Calculations on Ba3NP in Pm-3m with PBEsol yield a compression modulus of 43 GPa.